Crystal & System & Method & Remark & Result \\
\hline
hydroxylated m-HfO$_2$($\bar{1}$11) (2.3 terminal OH nm⁻², 2.3 bridging OH nm⁻²) & reaction O-AlEt2* + H2O → O-AlEt(OH)* + C2H6 (co-reactant's ligand exchange; following O-H* + AlEt3 → O-AlEt2* + C2H6; the grafted Al is bonded to one O and one OH of the surface), calculated in a cell of 1.31 square nanometers & r²SCAN+rVV10 & - & final-state Al–O bond length (new bond) 1.81 angstrom \\
O vacancy with 2 N in place of 2 O beside it near the interface of orthorhombic Hf0.5Zr0.5O2(100) on amorphous SiO2 & depth into orthorhombic Hf$_{0.5}$Zr$_{0.5}$O$_2$ from interface 1: 0.3 Å & TASK & one site in one model; one charge is only metastable; the defect moves or rebonds away from this site; includes a wider rearrangement of the stack; the same calculation in HSE06 missed its lab check & thermodynamic transition level (0/-1) with respect to the valence band maximum of orthorhombic Hf$_{0.5}$Zr$_{0.5}$O$_2$ 5.88 eV \\